Calculated properties

NpI3 [Cmcm]
functional: HSE06+D3(BJ)
calculated electronic band gap: 2.42 eV

TiTaCu(100) [P4/nmm], film thickness 6.4 Å
functional: optB88-vdW
remark: doubtful: it includes the strain energy of another functional's geometry
surface energy σ: 2.37 J m⁻²

Cd4HgS4Se [Cm]
functional: hybrid DFT (HSE06)
length of lattice vector a: 7.280 Å
unit-cell edge length b: 4.203 Å
cell parameter along the c axis: 17.33 Å

RhClI2, Se substituting for I in a sheet, 1 in 16
functional: DFT (PBEsol)
E_vac − E_VBM: 5.59 eV

TiNb2Al2 [P4/mbm]
functional: DFT (r2SCAN)
length of lattice vector a: 7.013 Å
cell parameter along the c axis: 3.458 Å

Y5Cu4Al(101) [P4/mmm], film thickness 10.1 Å
functional: MACE-MPA-0 (machine-learned potential)
surface energy σ: 1.24 J m⁻²

La2Pt3AgSn4 [P-4m2], Bi-on-Sn substitution (site 2 of 3), substituted fraction x = 1/16
functional: hybrid DFT (HSE06)
DOS near EF (about ±0.4 eV): 0.366 states/eV per atom

IrRh2Ni2Al5 [R3m], Si-on-Al substitution (next to 1 Ir, 1 Ni and 6 Rh), doped with 20% silicon
functional: DFT (r2SCAN)
length of lattice vector a: 4.147 Å
cell parameter along the c axis: 25.38 Å
avg. dopant–NN distance (8 neighbors): 2.501 Å
change in average atomic volume: -1.278 %

Al2CS [I-42d]
functional: DFT (PBEsol)
V/N: 15.2 Å³ per atom

InAsS [P2_1/m], Cd-on-In substitution, substituted fraction x = 1/8
functional: DFT (PBEsol)
remark: doubtful
energy of substitution: 0.26 eV

Hf2Te3 [R-3], neutral Hf vacancy (7-fold site), 30 atoms per supercell
functional: DFT (PBEsol)
DOS near EF (about ±0.4 eV): 0.414 states/eV per atom

TiV7 [R-3m], Ta-on-Ti substitution, substituted fraction x = 1/4
functional: DFT (PBEsol)
length of lattice vector a: 8.464 Å
cell parameter along the c axis: 10.37 Å
avg. dopant–NN distance (14 neighbors): 2.801 Å
change in average atomic volume: 0.450 %

Y3Pd2Sn3 [P31m], Co-on-Pd substitution, substituted fraction x = 1/6
functional: DFT (PBEsol)
DOS near EF (about ±0.4 eV): 0.485 states/eV per atom

CdZnO2 [I-42d], Cu-on-Zn substitution, substituted fraction x = 1/8
functional: vdW-DF-cx
calculated energy gap between occupied and unoccupied states: 0.000 eV

Ir4Pd5 [I4/mmm]
functional: hybrid DFT (HSE06)
V/N: 14.3 Å³ per atom

NiAu2Sb6(11-20) [P-31m], film thickness 13.6 Å
functional: DFT (r2SCAN)
calculated electronic band gap: 0.00 eV

FrTl2F7 [Cmmm], neutral interstitial H, 30 atoms per supercell
functional: DFT (LDA)
remark: doubtful
calculated maximum bandgap in the neighbourhood of the Fermi energy: 1.293 eV

Mo3Se2S2Te2 [Cm]
functional: rVV10
hole effective mass (harmonic mean over directions): 1.019 m_e
Voigt–Reuss–Hill shear modulus: 30.30 GPa
VRH-averaged elastic modulus E: 75.18 GPa
highest phonon frequency at q = 0 for the cell used in the calculation: 382.2 cm^-1
ΔH_mix relative to Mo3S4Te2 (Cm) and Mo3Se4Te2 (Cm): 7.101 meV/atom
ν (Hill average): 0.241

SrScAgSSe2(110) [Cmcm], film thickness 3.8 Å
functional: DFT (r2SCAN)
calculated electronic band gap: 1.29 eV

PbCd3S4 [Cm]
functional: DFT (PBEsol)
elastic Debye temperature θD: 170.7 K

LaRh2Si2N [I4/mmm]
functional: hybrid DFT (HSE06)
DOS near EF (about ±0.2 eV): 0.267 states/eV per atom

In3N2P [P3m1]
functional: TM
DOS near EF (about ±0.4 eV): 0.077 states/eV per atom

TaNb2MoCo8 [Cm]
functional: DFT (r2SCAN)
DOS near EF (about ±0.4 eV): 1.032 states/eV per atom
spin polarisation of the electronic states near the Fermi level: -9.15 %
highest spin moment of any atom: 1.735 μB

LaZn3Si [Fmm2]
functional: hybrid DFT (HSE06)
elastic Debye temperature θD: 387.1 K